Within r²SCAN on r²SCAN+rVV10 geometries, a surface Si atom (bonded to 2 O and C, and to O of the adsorbate; 1.8 Å below the adsorbate-free surface's top heavy atom) beside reacted acetic acid (turned into C3H7O2 (with CH3 from the slab, on Si)) on CH3-terminated amorphous SiO2 (4.1 Si-CH3 nm⁻²) (coverage 0.69 × 10¹⁴ cm⁻²) (remark: one small patch, and a learned potential made the glass; other products may be lower) is found to have a Bader charge on Si in the ground state of 3.12 e and a final-state Bader charge of Si, including the core-hole charge of 3.02 e.
Within GGA-PBEsol, Ru at the Σ5 (001) twist grain boundary in fcc Rh (one solute atom per 0.72 nm²) (remark: the same calculation in r2SCAN missed its lab check) is found to have an energy change on moving the solute from a substitutional site in bulk Rh to the most stable segregation site of -0.07 eV.
Copper-vacancy-assisted migration of copper-site manganese in cubic copper (Cu) (Fm-3m) (path: the lowest for long-range travel) was studied in GGA-PBEsol (remark: a rival form or path lies close; this method missed its lab check), where its migration energy E_m at ΔV/V_0 = -1.5% (hydrostatic) equals 0.777 eV, its migration energy E_m at ΔV/V_0 = +1.5% (hydrostatic) equals 0.727 eV, its E_m at -2% biaxial (111) in-plane strain, most favourable orientation equals 0.790 eV, its E_m at +2% biaxial (111) in-plane strain, most favourable orientation equals 0.721 eV, its lowest migration barrier over all orientations with uniaxial stress along [100] giving -1% strain equals 0.723 eV and its lowest migration barrier over all orientations with uniaxial stress along [100] giving +1% strain equals 0.698 eV.
The (110) surface of RuAl (Pm-3m) was studied in optB88-vdW//rev-vdW-DF2 (remark: not checked against measurements), where its electron work function equals 4.9 eV.